Computed values

According to r²SCAN, a neutral vacant Te site (Va_Te) (next to 4 Zn) in Zn6MgSe5Te2 (space group R3m) (42 atoms per supercell, pure elements as reference) has an E_form of 3.1 eV.
According to rMS-RPBEl, a neutral vacant Ir site (Va_Ir) in RhIr3Y2 (space group R-3m) (24 atoms per supercell, pure elements as reference) (remark: doubtful: it includes the strain energy of another functional's geometry) has an E_form of 2.5 eV.
According to HSE, a neutral Sn vacancy (site 3 of 4) in Ba2Ga3Sn5 (space group P-4m2) (30-atom cell, from the pure elements) (remark: doubtful: it includes the strain energy of another functional's geometry) has an E_form of 0.0 eV.
According to HSE, a neutral native Se interstitial (Se_i) in Mo3NbSe6Te2 (space group P3m1) (36 atoms per supercell, pure elements as reference) (remark: doubtful: it includes the strain energy of another functional's geometry) has an E_form of 1.5 eV.